Calculated properties

MoAs2 (C2/m) (started as C2) was studied in PBEsol (remark: without LO-TO splitting), where its highest zone-center phonon frequency equals 309 cm⁻¹.

In the lab, ZnO (hexagonal, P63mc) shows a band gap of 3.3 eV. rock-salt zinc(II) oxide (Fm-3m, No. 225) was studied in mBEEF, where its calculated band gap equals 1.7 eV.

Within r2SCAN, O8Sn3Sr2 (C2/m, No. 12) is found to have a density of 5.636 g/cm³, a mean distance to the nearest neighbour of 2.122 Å, a lattice constant a of 11.93 Å, a lattice constant b of 6.432 Å, a lattice constant c of 5.405 Å and a β of the conventional cell of 110.4 °.

Within GFN1-xTB (tight binding), SnSi2Ge3 (I-4m2) (-1% uniaxial strain along [001]) is found to have a volume of 24 Å³ per atom.